DFT results

At the r²SCAN level, LiSr2AgB2S6 in P2_1/c, No. 14 shows a G of 15 GPa and a Young's modulus of 40 GPa. According to r²SCAN, ZrNb2C3 in P-3m1, No. 164 has a G of 204 GPa and a Young's modulus of 493 GPa.